HfPd4In3 (space group I4/mmm), (116) surface / DFT-r2SCAN / surface formation energy 1.30 J m-2
Bi14WO24 (space group P1) / the study of doping limits (r²SCAN, against HSE06's band edges) / n-type doping limit below the conduction band minimum 1.32 eV
Cu8Ge(301) surface (space group I4/mmm, No. 139) / DFT-r2SCAN / adsorption energy of intact H2O (r²SCAN) -0.34 eV
Cu3Be (space group P4/mmm), (102) surface / the study of adsorption in HSE06 (starting from r²SCAN's structures) / hydrogen adsorption energy calculated with the HSE06 hybrid functional -0.44 eV